## hexagonal La$_2$Ni$_2$SbP in #187
DFT (r2SCAN) results
number of 5d electrons per lanthanum atom in filled states: 2.1
occupied La 5d band centre relative to E$_F$: -2.69 eV
number of 4f electrons per lanthanum atom in filled states: 0.2
occupied La 4f band centre relative to E$_F$: -1.88 eV
number of 3d electrons per nickel atom in filled states: 8.9
occupied Ni 3d band centre relative to E$_F$: -1.78 eV

## rhombohedral Cs$_3$Ho$_2$Br$_9$ in #167
r²SCAN+rVV10 results
elastic modulus c$_{11}$: 31.7 GPa
elastic modulus c$_{12}$: 11.1 GPa
elastic modulus c$_{13}$: 8.5 GPa
elastic modulus c$_{33}$: 28.1 GPa
elastic modulus c$_{44}$: 5.5 GPa
elastic modulus c$_{14}$: 0.1 GPa